Calculations on Ti₂Zn₃Rh₃ (#69) with DFT-PBE (remark: doubtful: it includes the strain energy of another functional's geometry) yield an energy of mixing ΔE_mix (reference states: TiRh₃ and TiZn₃, both in space group Pm3̄m) of -104.0 meV per atom.